Computed values

Ir(acac)(CO)2 on the Ir(211) surface with a preadsorbed B coverage of 2.2 nm⁻², 1.82 nm² cell, acac: acetylacetonate by optB88-vdW//rev-vdW-DF2 (remark: the same calculation in rev-vdW-DF2 missed its lab check on clean surfaces; it binds differently on the clean surface) → ΔE_ads relative to the clean surface (positive = weaker adsorption) 0.70 eV
Mg1 O1, magnesium-site germanium, net spin moment: 0 μB for charge +2, 1 μB for charge +1 by HSE06 (remark: one charge is never the lowest (negative U)) → offset ΔQ of the potential energy curve minima for charge states +2 and +1 1.71 amu^½ Å, maximum atomic displacement between charge states +2 and +1 0.17 Å
amorphous In-Ga oxide (In:Ga = 3:1), In atom (neighbours O at 2.11, 2.14, 2.20 and 2.53 Å; nearest metal In at 3.30 Å; 2.01 Å from the defect) with the most spin in its sphere at an O vacancy holding one H (charge 0; as H on metal; the missing O was bonded to 2 In and 1 Ga; nearest metals In at 2.0 Å, Ga at 2.2 Å, Ga at 2.9 Å, In at 3.3 Å and In at 3.6 Å) by HSE06 on r2SCAN geometries (remark: not checked against measurements; a learned potential made the glass; it may ionize in a larger cell; this method's Ga and In couplings were 30 to 70% too small in two measured radicals; the isotropic part lacks core polarization; this form is never the stable one in HSE06) → isotropic ¹¹⁵In HFCC 6991 MHz, smallest-magnitude eigenvalue of the In-115 hyperfine matrix 6922 MHz, intermediate-magnitude principal value of the ¹¹⁵In hyperfine tensor 6929 MHz, principal ¹¹⁵In hyperfine coupling constant of greatest magnitude 7123 MHz
interstitial O near the interface of amorphous HfO2 on amorphous Al2O3, 3.1 Å into the amorphous HfO2 from interface 1, bonded to 2 Hf + 1 O at charge +2, bonded to 3 Hf at charge -2, Fermi level at the VBM of amorphous HfO2, against O2 molecules by r²SCAN (remark: one site in one model; not checked against measurements) → ΔEf, charge state +1 0.71 eV